Simulation summary

SevenNet-l3i5 (machine-learned potential) run on Ru4Cu3BaO12 (No. 204) finished: lowest zone-center optical phonon frequency (negative if imaginary) = 100.3 cm-1
PET-OMat-S (machine-learned potential) run on ordered Mg0.75Zn0.25O (No. 12), biaxially strained by +1.5% in the (001) plane finished: lowest zone-center optical phonon frequency (negative if imaginary) = 126.4 cm-1